Computed values

amorphous In-Ga-Zn oxide (In:Ga:Zn = 5:1:6), O atom (bonded to 2 In and 2 Zn; 3.14 Å from the defect) at an O vacancy (charge +2; the missing O was bonded to 2 In and 2 Zn; nearest metals Zn at 2.0 Å, Zn at 2.4 Å, In at 2.4 Å, In at 2.7 Å and Zn at 3.0 Å) by r2SCAN meta-GGA (remark: such values missed their lab check; a learned potential made the glass) => ¹⁷O quadrupole coupling C_Q (eQV_zz/h) -3.62 MHz, EFG asymmetry parameter η 0.62
a-InGaZnO4 model prepared by cooling at 270 K/ps, O atom (bonded to 1 In, 1 Ga and 1 Zn; 2.88 Å from the defect) at interstitial H (charge -1; as H on metal; nearest metals Ga at 1.6 Å, Ga at 2.0 Å, In at 2.6 Å, Zn at 3.5 Å and Zn at 3.5 Å) by HSE06 on r2SCAN geometries (remark: such values missed their lab check; a learned potential made the glass; usually not the lowest form at this charge) => ¹⁷O quadrupole coupling C_Q (eQV_zz/h) -6.13 MHz
a-In–Ga–Zn–O with cation ratio In:Ga:Zn = 2:1:1, O atom (neighbours Ga at 1.83 Å (which has 3 O), Zn at 1.93 Å (4 O), Zn at 1.99 Å (5 O); 2.6 Å from the defect) at an O vacancy holding one H (charge -1; as H on metal; the missing O was bonded to 2 In and 1 Ga; nearest metals In at 1.9 Å, Ga at 2.1 Å, In at 2.3 Å, Zn at 2.7 Å and Zn at 3.2 Å) by LAK on r2SCAN geometries (remark: such values missed their lab check; a learned potential made the glass; it may ionize in a larger cell; metals trap two of the electrons, and in HSE06 such forms are almost never as stable as charge +1; the sign means little, as η is near 1) => ¹⁷O quadrupole coupling C_Q (eQV_zz/h) 3.36 MHz, EFG asymmetry parameter η 0.98
amorphous indium zinc oxide with an atomic In:Zn ratio of 1:3, O atom (bonded to 1 In and 3 Zn at 1.96 to 2.08 Å), non-defective cell, melt-quench realization 1 by HSE06 on r2SCAN geometries (remark: such values missed their lab check; a learned potential made the glass) => ¹⁷O quadrupole coupling C_Q (eQV_zz/h) 2.86 MHz
a-In–Ga–Zn–O with cation ratio In:Ga:Zn = 2:1:2, O atom (bonded to 2 In and 1 Ga; to 2 In, 1 Ga and 1 Zn without the defect; 3.73 Å from the defect) at interstitial H (charge -1; as H on metal; nearest metals Zn at 1.8 Å, In at 1.8 Å, Zn at 3.0 Å, Ga at 3.0 Å and In at 3.0 Å) by LAK on r2SCAN geometries (remark: such values missed their lab check; a learned potential made the glass; usually not the lowest form at this charge; includes a lasting rearrangement of the glass) => ¹⁷O quadrupole coupling C_Q (eQV_zz/h) -3.80 MHz
a-In–Ga–Zn–O with cation ratio In:Ga:Zn = 4:2:3, O atom (bonded to 3 In and 1 Zn at 1.99 to 2.26 Å), non-defective cell, melt-quench realization 2 by HSE06 on r2SCAN geometries (remark: such values missed their lab check; a learned potential made the glass) => ¹⁷O quadrupole coupling C_Q (eQV_zz/h) 2.24 MHz
amorphous In-Zn oxide (In:Zn = 1:1), O atom (bonded to 3 In and 1 Zn; 3.41 Å from the defect) at an O vacancy holding one H (charge -1; as H on metal; the missing O was bonded to 2 In and 1 Zn; nearest metals In at 1.6 Å, In at 1.8 Å, Zn at 2.3 Å, In at 3.2 Å and In at 3.3 Å) by HSE06 on r2SCAN geometries (remark: such values missed their lab check; a learned potential made the glass; the structure isn't a minimum in HSE06; it may ionize in a larger cell; metals trap two of the electrons, and in HSE06 such forms are almost never as stable as charge +1; the sign means little, as η is near 1) => ¹⁷O quadrupole coupling C_Q (eQV_zz/h) -1.32 MHz
amorphous gallium zinc oxide with an atomic Ga:Zn ratio of 2:1, O atom (bonded to 1 Ga and 2 Zn; 3.38 Å from the defect) at an O vacancy (charge +2; the missing O was bonded to 2 Ga and 1 Zn; nearest metals Zn at 2.6 Å, Ga at 2.9 Å, Ga at 3.0 Å, Ga at 3.1 Å and Ga at 3.2 Å) by HSE06 on r2SCAN geometries (remark: such values missed their lab check; a learned potential made the glass) => ¹⁷O quadrupole coupling C_Q (eQV_zz/h) 4.89 MHz
amorphous In-Ga-Zn oxide (In:Ga:Zn = 1:3:6), O atom (bonded to 1 Ga and 3 Zn; 2.93 Å from the defect) at an O vacancy holding one H (charge -1; as H on metal; the missing O was bonded to 1 Ga and 3 Zn; nearest metals Ga at 1.8 Å, Zn at 1.9 Å, Zn at 2.2 Å, Zn at 2.6 Å and Zn at 3.3 Å) by LAK on r2SCAN geometries (remark: such values missed their lab check; a learned potential made the glass; metals trap two of the electrons, and in HSE06 such forms are almost never as stable as charge +1) => ¹⁷O quadrupole coupling C_Q (eQV_zz/h) 4.69 MHz
amorphous In-Ga-Zn oxide (In:Ga:Zn = 3:1:2), O atom (bonded to 3 In and 1 Ga at 1.84 to 2.53 Å), defect-free, quenched sample 3 by r2SCAN with semicore states (remark: such values missed their lab check; a learned potential made the glass) => ¹⁷O quadrupole coupling C_Q (eQV_zz/h) -3.05 MHz
amorphous indium gallium oxide with an atomic In:Ga ratio of 1:5, O atom (bonded to 3 Ga; 2.72 Å from the defect) at interstitial H (charge -1; as a hydroxyl; nearest metals Ga at 2.4 Å, Ga at 2.7 Å, In at 2.7 Å, Ga at 2.9 Å and Ga at 3.6 Å) by LAK on r2SCAN geometries (remark: such values missed their lab check; a learned potential made the glass; metals trap two of the electrons, and in HSE06 such forms are almost never as stable as charge +1; includes a lasting rearrangement of the glass) => ¹⁷O quadrupole coupling C_Q (eQV_zz/h) 5.46 MHz
amorphous In-Ga-Zn oxide (In:Ga:Zn = 4:1:1), O atom (bonded to 2 In and 2 Ga; 2.93 Å from the defect) at an O vacancy holding one H (charge -1; as H on metal; the missing O was bonded to 3 In and 1 Zn; nearest metals Ga at 1.7 Å, In at 1.7 Å, In at 2.5 Å, In at 2.9 Å and Zn at 3.2 Å) by HSE06 on r2SCAN geometries (remark: such values missed their lab check; a learned potential made the glass; metals trap two of the electrons, and in HSE06 such forms are almost never as stable as charge +1) => ¹⁷O quadrupole coupling C_Q (eQV_zz/h) 3.38 MHz